1. ZrIrPt$_2$ in #123: DFT-PBEsol shear modulus of elasticity 134 GPa, elastic modulus 344 GPa
2. Ni6SiO8 in Fm-3m: r²SCAN+U calculated density 5.94 g/cm³